DFT results

PBEsol run on rock salt BaO in No. 225 finished: volume = 21 Å³/atom
EAM (force field) run on AgCo3Mo2 in No. 187 finished: volume = 14 Å³/atom
r²SCAN run on K2CsI2Br in Immm finished: density = 3.271 g/cm³, mean distance to the nearest neighbour = 3.502 Å, lattice constant a = 5.039 Å, lattice constant b = 7.166 Å, lattice constant c = 15.32 Å, mean distance from the Cs site to its 6 nearest neighbours = 3.716 Å
r²SCAN run on AlIn2NAs2 in No. 119, biaxially strained by +1% in the (001) plane, cell otherwise fixed finished: energy relative to the unstrained cell = 2.339 meV/atom, mean in-plane stress, positive in tension = 1.787 GPa
r²SCAN+rVV10 run on PdNiLaAs2 in No. 22 finished: density of states within about 0.4 eV of the Fermi level = 0.417 states/eV per atom, energy of mixing from LaNi2As2 and LaPd2As2 in the I4/mmm structure = 47.12 meV/atom
r²SCANh run on KBr3 in No. 166 finished: calculated band gap = 3.0 eV
PET-OMat-S (machine-learned potential) run on Cd3HgO4 in No. 47 finished: volume = 14 Å³/atom
PBEsol run on FeInCaF6 in No. 156 finished: lowest optical phonon at the zone centre (negative if imaginary) = -129.4 cm⁻¹
PBEsol run on Nb2SiSb3 in No. 115 finished: bulk modulus = 127 GPa
PBEsol run on Ti4C2SbTe in P-6m2 (remark: doubtful: the average over energy may be far from the value at the Fermi level itself, and can even change the other way) finished: density of states within about 0.2 eV of the Fermi level = 0.539 states/eV per atom
PBEsol run on YGe2NbO8 in No. 119 (remark: without LO-TO splitting) finished: highest zone-center phonon frequency = 880 cm-1
r²SCAN+D3(BJ) run on TiTeSe2S2 in No. 2, (100) plane strained biaxially by +1.2% finished: lattice constant a = 6.979 Å, lattice constant b = 7.149 Å, lattice constant c = 7.394 Å, density = 4.586 g/cm³, mean distance to the nearest neighbour = 2.528 Å, shortest distance from S to its first shell of neighbours = 2.447 Å